Simulation summary

- α-In2Se3-type In2O3 monolayer, polar start, lower cation fourfold and upper cation sixfold coordinated, relaxed: HSE06 on r²SCAN+rVV10 geometries (remark: not checked against measurements; the polar form has no barrier to reversal; another form is lower than the polar one) valence-band maximum (VBM) at Γ vs. vacuum above the slab -9.085 eV, conduction band minimum at Γ relative to the top vacuum level -7.714 eV
- amorphous In-Ga oxide (In:Ga = 2:1), O atom (neighbours Ga at 1.89 Å (which has 4 O), In at 2.11 Å (5 O), In at 2.21 Å (6 O), In at 2.41 Å (6 O)), defect-free, quenched sample 3, 1 eV broadening, energy scale calibrated to ZnO's measured peak: LAK with a full core hole on r²SCAN geometries (remark: not checked against measurements; a learned potential made the glass) O K-edge XAS peak cross-section (1st of 3 peaks) 1.09 Mb, O K-edge XANES peak height (absolute cross section, 2nd of 3 peaks) 0.47 Mb, O K-edge XANES intensity at the top of peak 3 of 3 (as a cross section) 0.91 Mb
- wurtzite ZnO (P63mc), Sn on Zn's site next to interstitial H, in its lowest form at each charge: HSE (remark: not checked against measurements) lowest of the three principal elastic dipole components, charge +1, Fermi level pinned to the VBM (positive = lattice dilation) 10.7 eV, middle principal elastic dipole moment at charge +1, Fermi level at VBM (sign convention: positive expands the crystal) 12.2 eV, largest principal value of the elastic dipole tensor in charge state +1 with the Fermi level at the VBM (positive for lattice expansion) 17.0 eV
- 2-atom Ti nanocluster on a bare rutile TiO2(110) support, lowest-energy isomer identified, without surface reaction: HSE06+D3(BJ)//r²SCAN+rVV10 (remark: the same calculation in r2SCAN+rVV10 missed its lab check; rests on an intact structure that is metastable against reacting with the surface; the program warned about an electronic state; depends on the slab's thickness) Eb = (E_slab + n E_atom − E_cluster/slab)/n 4.61 eV
- cubic gallium phosphide, cobalt substitutional on gallium (CoGa), spin magnetic moments of 2 and 3 μB in charge states 0 and -1, respectively: HISS (remark: depends on the cell's size; such values missed their lab check) vertical photoluminescence energy for electron capture at charge 0 2.32 eV, optical ionization energy (vertical) for hole detrapping from charge 0 0.22 eV
- rhenium (P63/mmc), free-standing [10-10] nanowire (d = 0.77 nm), 15 atoms per unit cell: RPBE on rescaled r²SCAN geometries Fermi-level DOS per atom 1.00 states/(eV atom)
- PtCl2(CO)2 + SiF4 → PtClF(CO)2 + SiClF3 (gas-phase ligand exchange): CCSD(T)//ωB97X-D3(BJ) (remark: not checked against measurements; its basis overbinds saddles with such heavy atoms, so the barrier is probably too low) singlet TS enthalpy relative to isolated reactants (T = 298 K) 145.3 kJ mol⁻¹
- wurtzite AlN (P63mc), Be on Al's site next to a vacancy of N, charge +1, spin 1/2, about Cs symmetry, nucleus: N with 4 Al at 1.83 to 1.93 Å, 3.13 Å from the atom with the most spin, mean of 2 alike: HSE PAW-sphere p spin population of the atom 0.017 electrons